Task: estimate the r2SCAN+rVV10 result for K2Ti2As2H (001) in #139.
Answer: E_surf 0.16 J m-2

Task: estimate the r2SCAN+rVV10 result for the (21-30) surface of RaAuSb in P63/mmc.
Answer: E_surf 0.76 J m-2

Q: What does PBE give for TlSe (111) in #225?
A: The E_surf is 0.18 J m-2.

Task: estimate the r2SCAN+rVV10 result for CaYCuI6 (2-1-12) in #149 (remark: perhaps lowered by a distortion).
Answer: E_surf 0.18 J m-2

Q: What does r2SCAN+rVV10 give for TiRh (101) in #123?
A: The E_surf is 2.03 J m-2.

Task: estimate the r²SCAN result for the (001) surface of AcMgSi in I4/mmm.
Answer: E_surf 0.52 J m-2

Q: What does rev-vdW-DF2 give for K2HfI6 (10-11) in #147?
A: The E_surf is 0.15 J m-2.

Task: estimate the r²SCAN result for ZrAu5Al2 (001) in #123.
Answer: E_surf 0.88 J m-2

Task: estimate the r²SCAN result for Y2MgNi2 (201) in #127 (treated as non-magnetic).
Answer: E_surf 1.18 J m-2

Task: estimate the r2SCAN+rVV10 result for the (100) surface of CrTiO5 in P4/n (no spin).
Answer: E_surf 0.66 J m-2

Q: What does r²SCAN give for LaNi2Si2 (112) in #139 (treated as non-magnetic)?
A: The E_surf is 1.41 J m-2.

Task: estimate the PBE result for KPtSb (0001) in #194 (alternative termination).
Answer: E_surf 0.46 J m-2